{"compound": "hexagonal GaN", "system": "nearest-neighbor Va(Ga)–Va(N) pair, charge +3, spin 3/2, about Cs symmetry, nucleus: Ga with 4 N at 1.93 to 1.94 Å, 1.93 Å from the atom with the most spin", "method": "r2SCAN on HSE06 geometries", "remark": "a state with opposed spins is lower; the ground state is unsure", "quadrupole coupling eQVzz/h of ⁶⁹Ga [MHz]": -5.90, "net spin on the atom (in its Voronoi cell) [electrons]": -0.006}
{"compound": "single P_Al defect in the first atomic layer of IrAl(110) (Al/Ir termination)", "method": "rev-vdW-DF2", "remark": "this method missed its lab check on pure metals", "substitution energy (P taken from gaseous PH3 minus 3/2 H2, Al returned to solid Al) [eV]": 0.73, "segregation energy (from the like site 4.4 Å deep, negative if this site is favored) [eV]": -1.70}
{"compound": "the gas-phase ion-pair formation e⁻ + GeH2(OMe)2 → GeH(OMe)2⁺ + H⁻ + e⁻", "method": "r2SCAN-D4//ωB97X-D3(BJ)", "remark": "not checked against measurements", "thermochemical threshold energy at 0 K [eV]": 9.79}
{"compound": "CHCHCHCCH* + O* -> CHCCHCHC* + OH* on Ru (10-11)", "method": "r2SCAN+rVV10//rev-vdW-DF2", "remark": "the same calculation in rev-vdW-DF2 missed its lab check", "activation barrier from the separately adsorbed reactants [eV]": 1.25}